First-principles data

Li1 Na1 Te2 Zn1 (P3m1) / r²SCAN / cell volume per atom: 26.2 Å³ per atom
As1 Sb1 Se3 (P3m1) / r²SCAN+rVV10 / cell volume per atom: 25.4 Å³ per atom
Ge1 O7 Sr3 Ti1 (I4mm) / r²SCAN / cell volume per atom: 12.6 Å³ per atom
La₃Sc₂Ga₃O₁₂ garnet / r²SCANh / cell volume per atom: 13.2 Å³ per atom